Calculated properties

With r²SCAN+rVV10, we obtain for MeOH adsorbed on 4H-SiC(0001), with one H on each top Si atom (coverage 1.02 per nm², intact) a minimum nonbonded H(ads)···H(surf) distance of 2.22 Å, a maximum change in C–H bond length upon adsorption of 0.002 Å, a maximum change in O–H bond length upon adsorption of 0.001 Å and a maximum change in C–O bond length upon adsorption of -0.001 Å.